DFT results

CrHfCN (R3m) by PET-OMat-S (machine-learned potential) (remark: not the ground state) → C44 135.3 GPa, ν_VRH 0.239, polycrystalline longitudinal sound velocity 6.384 km/s, polycrystalline shear wave velocity 3.738 km/s, θD^el 561.4 K
Zn₄BeS₃Se₂ (R3m) by MACE-MPA-0 (machine-learned potential) → C44 26.56 GPa, ν_VRH 0.302, polycrystalline longitudinal sound velocity 5.006 km/s, polycrystalline shear wave velocity 2.667 km/s, θD^el 324.5 K